Si₄O₅N₂/Si(001), Si atom (bonded to 1 H at 1.50 Å, 3 O at 1.73 to 1.76 Å and 1 N at 1.82 Å; bonded to the added H; 3.1 Å into the amorphous Si4O5N2 from the interface) at interstitial H (charge -1; 4.2 Å into the amorphous Si4O5N2 from the interface) in a stack; HSE06 (remark: one small model of the interface); Si IAO charge (ground state): 1.48 e
nitrided 4H-SiC/SiO₂ stack with (0001) and (000-1) interfaces, Si atom (bonded to 4 O at 1.59 to 1.65 Å; 3.4 Å from the defect's centre; 2.3 Å into the amorphous SiO2 from the interface at the C face (000-1) of 4H-SiC) at interstitial O (charge +1; spin moment 1 μB; 0.8 Å into the 4H-SiC from the interface at the C face (000-1) of 4H-SiC) in a stack; HSE06 (remark: one small model of the interface; a lower structure may be missing); Si IAO charge (ground state): 1.84 e